an extra S atom in amorphous WN, in one cell, at the highest saddle of the easiest endless path, with nearby atoms N 2.17, W 2.25, W 2.26, W 2.58, W 2.64, W 2.84 Å away, without zero-point energy by r2SCAN meta-GGA (remark: not checked against measurements; the glass itself settled at a site, which makes this unsure; a most stable site has a host atom moved to another place, and a lower one may have been missed; an unconverged hop may be higher; for H in metallic glasses such barriers are mostly above the measured ones; a learned potential made the glass) => activation energy for diffusion Qd 4.46 eV
In-Ga-Zn oxide (amorphous, 1:2:1 metal atomic ratio), O atom (bonded to 2 In and 1 Ga; 2.97 Å from the defect) at interstitial H (charge -1; as a hydroxyl; nearest metals Ga at 2.4 Å, Ga at 2.5 Å, In at 3.1 Å, Ga at 3.3 Å and Ga at 3.3 Å) by r2SCAN meta-GGA (remark: such values missed their lab check; a learned potential made the glass; metals trap two of the electrons, and in HSE06 such forms are almost never as stable as charge +1; includes a lasting rearrangement of the glass) => nuclear quadrupole coupling constant C_Q of ¹⁷O 5.37 MHz, asymmetry parameter of the nuclear quadrupole interaction 0.48
zinc-blende Ge0.5Si0.5 (space group F-43m), Au_Si, ordered host, defect in charge state +1 by HSE06 hybrid DFT (remark: rough, as its electronic state depends on the k-points) => shortest Au–Ge distance around Au (×4) 2.51 Å
Si at the Σ9 (111)/(-1-15)[1-10] asymmetric tilt grain boundary in fcc Cu, substituting for Cu 2.4 Å from the boundary plane, one solute atom per 1.00 nm² by r2SCAN meta-GGA (remark: this method missed its lab check) => E_seg vs. substitutional solute in bulk Cu (E_seg < 0: segregation favored) -0.10 eV
OsAl (space group Pm-3m), Li_Os by r2SCAN meta-GGA (remark: not checked against measurements) => solution energy of Li relative to bulk Li and bulk Os 0.39 eV
ZrCp(NMe2)3 adsorbed on fluorinated bixbyite Y2O3(111), with 3.1 bridging F per nm², molecular adsorption, coverage 0.52 nm⁻² by rev-vdW-DF2//r2SCAN+rVV10 (remark: not checked against measurements) => energy of adsorption, negative when adsorption is favorable -1.59 eV
rutile tin dioxide, Zn_Sn, charge +2, spin 2, about C2v symmetry, nucleus: Sn with 6 O at 2.02 to 2.19 Å, 3.72 Å from the atom with the most spin, mean of 4 alike by DD-PBE0 on HSE06 geometries (remark: a lower, rearranged state exists) => Voronoi atomic spin population ρ -0.007 electrons
interstitial Sn in amorphous TaB2, atom relaxed after insertion at the largest voids, unweighted mean over sites by r2SCAN meta-GGA (remark: a learned potential made the glass) => QTAIM charge of Sn at the equilibrium position 0.33 e, VB(Sn), relaxed site 16.8 Å³, local magnetic moment of Sn in the relaxed position 0 Bohr magnetons, dNN of Sn at its relaxed site 2.30 Å